Simulation summary

crystal	space group	case	theory	remark	result
gas-phase reaction Se(OtBu)2 → Se(OtBu) + OtBu	-	-	PBE0-D3(BJ)	not checked against measurements	DH_298 (bond dissociation enthalpy) 233.3 kJ mol⁻¹; reaction entropy at a temperature of 298 K and a pressure of 1 bar 200 J/(mol K)
reactant-complex minimum along the gas-phase reaction coordinate for MoOF4 + SiH3OH → Mo(OSiH3)(OH)F4	-	singlet; second reactant: a molecular model of a lone silanol, in its smallest model; surface modeled: silica	PBE0-D3(BJ)//ωB97X-D3(BJ)	not checked against measurements	H_rel (298 K, separated reactants as zero) -57.9 kJ mol⁻¹
Si	Fd-3m, No. 227	cleavage fracture on a (111) plane decorated with As_Si substitutional defects, arsenic sheet concentration 1.95/nm², equivalent to 1 in every 4 primitive planar cells, neutral supercell, to be split at an interlayer distance of 2.36 Å, As in the still intact crystal	DFT (r2SCAN)	-	partial charge on arsenic from Bader analysis -1.06 e; minimum As-Si distance 2.421 Å; out-of-plane expansion at the sheet -0.01 Å
gas-phase dissociative electron attachment e⁻ + SeMeCl → SeCl + CH3⁻	-	-	ωB97M-V//ωB97X-D3(BJ)	not checked against measurements	Eth (thermochemical, 0 K) 2.53 eV
ZnGaInO4	P2/m, No. 10	interstitial Pt (Pt_i) diffusion, with its cations ordered, path: the lowest for long-range travel along one line, charge +2	DFT (r2SCAN)	a rival form or path lies close; not checked against measurements	migration volume (positive if pressure raises the barrier) 1.9 Å³; biaxial strain sensitivity of the activation energy for migration, (001) plane, tension positive 45 meV/%; strain coefficient of the migration energy under uniaxial tension along [100] -24 meV/%
amorphous Si3N4 with 4.3 NH2 and 4.3 NH per nm²	-	reaction N-H* + HfCl4 → N-HfCl3* + HCl at a full inhibitor layer of butyltrihydroxysilane (bound by Si(nBu)(OH)3 + NH2* → SiC4H11O3* + NH3; 3.4 per nm²), 1.16 nm² cell	r2SCAN+rVV10	not checked against measurements; its edge-sharing tetrahedra may be unusually reactive; one patch of a glass that a learned potential made; the slab has a lower form	final-state energy with products adsorbed, relative to reactants at infinite separation 0.87 eV
gas-phase reaction GaMe3(NH3) → GaMe3 + NH3	-	-	PBE0-D3(BJ)	this method missed its lab check	DH_298 (bond dissociation enthalpy) 65.4 kJ mol⁻¹; reaction entropy at a temperature of 298 K and a pressure of 1 bar 142 J/(mol K)
free-standing rutile (P42/mnm) SnO2(110) slab with 4 cation layers	-	2×1 surface supercell (43 Å²), each surface carrying 2 substitutional NH on O sites	r2SCAN on r2SCAN+rVV10 geometries	not checked against measurements; sensitive to the arrangement of H	unsigned vacuum potential jump ΔV_vac between opposite faces 0.00 eV
AlN(0001) with a full mixed monolayer on the first-layer Al atoms (75% OH, 25% H2O)	-	band of the Al-O stretch of OH bonded to Al (mixed with the motion of the slab's own bonds; 8 modes per cell), simulation cell of 1.0 nm²	r2SCAN+rVV10	the slab has an unscreened polarization field; noisy force constants	Cartesian IFC between the bonded atoms in the bond direction 16.3 eV/Å²; share of the assigned vibration in the band 74 %
near-interface Ge dangling bond backed by three Ge, GeO2 on Ge(001)	-	1.5 Å into the Ge from interface 2, total charge +1, reaction: Ge-H + H in a bond of the channel → bare Ge + H2	HSE06 + transition-state theory with a kT/h prefactor	one path at one site in one model; the reactants have a lower arrangement; not checked against measurements	log10(kf/s⁻¹) with zero-point energy correction at 125 °C 3.7; log10(kf/s⁻¹) with zero-point energy correction at 400 °C 7.7
amorphous gallium-zinc oxide (1:1 Ga:Zn)	-	O atom (bonded to 4 Zn at 1.94 to 2.11 Å), defect-free, melt-quenched sample 2	r2SCAN with semicore states	such values missed their lab check; a learned potential made the glass	¹⁷O NMR quadrupolar coupling parameter C_Q -2.79 MHz
gas-phase reaction [Y(SMe)3]2 → 2 Y(SMe)3	-	-	a collision-limit estimate on ωB97M-V//PBE0-D3(BJ)	not checked against measurements	maximum possible log10 k∞ at 200 °C, k∞ in s⁻¹ -13.4; maximum possible log10 k∞ at 300 °C, k∞ in s⁻¹ -7.6; maximum possible log10 k∞ at 400 °C, k∞ in s⁻¹ -3.7